First-principles data

1. rhombohedral barium bismuth tantalum oxide (Ba2BiTaO6) in R-3, Ta-site Ir (Ir_{Ta}), 1 in 4: PBEsol net magnetic moment of the simulation cell (spin only) 2 μB, largest single-site spin moment (m_max) 0.928 μB